{"compound": "Si", "system": "complex of a substitutional Sb dopant and a substitutional Te dopant (Sb(Si)–Te(Si)), charge 0, spin 1/2, about C3v symmetry, nucleus: Sb with 3 Si at 2.54 Å and 1 Te at 3.25 Å, part of the defect, 4.05 Å from the atom with the most spin", "method": "r²SCAN on HSE06 geometries", "remark": "the cell is far too small for this state; rough, as it's sensitive to the k-mesh; the isotropic part lacks core polarization; in a test radical the isotropic part was over 25% off the all-electron value", "isotropic HFCC a_iso of antimony-121 [MHz]": -7.89, "b(¹²¹Sb) (hyperfine convention A∥ = a + 2b) [MHz]": 2.00}